{"compound": "amorphous-phase InGaZnO4", "system": "O atom (of a hydroxyl; neighbours Ga at 1.89 Å (which has 4 O), Zn at 2.01 Å (5 O); H at 0.971 Å; 0.97 Å from the defect) at interstitial H (charge +1; as a hydroxyl; nearest metals Zn at 2.2 Å, Ga at 2.4 Å, In at 2.7 Å, Ga at 2.8 Å and In at 2.9 Å), 1 eV broadening, energies calibrated against the measured ZnO peak", "method": "LAK with a full core hole on r2SCAN geometries", "remark": "such values missed their lab check; a learned potential made the glass", "O K-edge absorption onset at a cross section of 0.25 Mb [eV]": 533.53, "center of gravity of the O K-edge absorption from 528 to 548 eV [eV]": 539.37, "O K-edge XAS peak position (1st of 2 peaks) [eV]": 536.7, "absorption peak position E_peak at the O K edge (peak 2 of 2) [eV]": 544.1}